First-principles data

cubic boron antimonide
functional: HSE06 with spin-orbit coupling
calculated band-gap energy: 1.12 eV

NiAu2Tl3Bi3 (space group P-62m, No. 189)
functional: PBEsol
magnetic moment: 0.00 Bohr magnetons per atom

AlB2-type magnesium diboride (space group P6/mmm, No. 191), dilute-limit Be incorporation
functional: r2SCAN
solution energy of Be on the B site: 1.49 eV
ΔH_sol(Be on B site) at saturation: 1.49 eV
misfit volume of substitutional beryllium on the boron sublattice: 5.5 Å^3
Eb(Be_B–vacancy): 0.38 eV

Ir2FeAl (space group Fm-3m, No. 225)
functional: r2SCAN
elastic shear modulus: 98 GPa
Young's modulus of elasticity: 261 GPa

Ti15Ga5Sn4 (space group Cmcm)
functional: r2SCAN
bulk modulus K: 118 GPa

Tb4Y6Te15 (space group C2/m)
functional: r²SCAN+D4
elastic shear modulus: 16 GPa
Young's modulus of elasticity: 40 GPa

Mg3Ga3N5 (space group P2/m, No. 10)
functional: HSE06
atomic volume: 11.8 Å³/atom

rock-salt magnesium telluride
functional: r2SCAN
r2SCAN electronic dielectric constant: 7.50

GeB31CN31 (space group R3m)
functional: r2SCAN
magnetic moment: 0.00 Bohr magnetons per atom

sodium lanthanum titanate (NaLaTi2O6) (space group R32, No. 155), (01-15) surface plane
functional: r2SCAN
E_vac − E_VBM: 6.44 eV

Na23Sb7S31 (space group C2, No. 5)
functional: r2SCAN
bulk modulus K: 21 GPa

Ni6Pt24PbBi (space group P4/mmm, No. 123)
functional: r2SCAN
remark: the magnetic order is undecided
largest atomic magnetic moment: 1.24 Bohr magnetons
μ_0M_s: 0.28 T
magnitude of the spin polarisation P at the Fermi energy: 5 %

Ba2Zr6BCl17 (space group I4/m, No. 87)
functional: r²SCAN+rVV10
magnetic moment: 0.00 Bohr magnetons per atom

MgNi8Zn10Ga2Ge3 (space group Cm, No. 8)
functional: r²SCAN+rVV10
bulk modulus K: 139 GPa

AgInZrF8 (space group Cc, No. 9)
functional: HSE06
calculated band-gap energy: 4.90 eV

In3GaO6 (space group Ia-3), (111) surface
functional: r2SCAN
E_vac − E_VBM: 6.41 eV